InBiTe₂ (11-20) surface (space group R-3m), thickness t = 4.5 Å by DFT (r2SCAN) => theoretical smallest direct gap 0.840 eV
Mg₂Zn₃S₅ (100) surface (space group Imm2), thickness t = 3.9 Å by hybrid DFT (HSE06) => theoretical smallest direct gap 4.245 eV